Calculated properties

Crystal; Space group; Method; Result
Ni2Pd4Cu3; C2/m; r2SCAN meta-GGA; "magnetisation 0.23 T; spin polarisation at Fermi level -57 %"
TiVMnCo; F-43m; r2SCAN meta-GGA; "magnetisation 0.25 T; spin polarisation at Fermi level 80 %"
Ti2Co; I4/mmm; r2SCAN meta-GGA; "magnetisation 0.15 T; spin polarisation at Fermi level 5 %"
In₂ZnIrBa; P4/mmm; r2SCAN meta-GGA; "magnetisation 0.027 T; spin polarisation at Fermi level -8 %"
Cu3MgMn4O12; Im-3; r2SCAN+U; magnetisation 0.57 T
ZnNi₁₅Ti₄; P4/mmm; r2SCAN meta-GGA; "magnetisation 0.056 T; spin polarisation at Fermi level -64 %"
CrBaSe₂F; P2₁/m; r2SCAN meta-GGA; magnetisation 0.30 T
cubic Laves phase Zn₂Hf; -; r2SCAN meta-GGA; "magnetisation 0.25 T; spin polarisation at Fermi level -5 %"
BiBa₄Te₃; Pm3̄m; r2SCAN+rVV10; "magnetisation 0.032 T; spin polarisation at Fermi level -67 %"
BiCr4Se8; R-3m; r2SCAN meta-GGA; "magnetisation 0.41 T; spin polarisation at Fermi level 82 %"
TiTl₃F₆; Immm; r2SCAN+U; magnetisation 0.059 T
Np₂ONS; P3m1; r2SCAN meta-GGA; magnetisation 0.93 T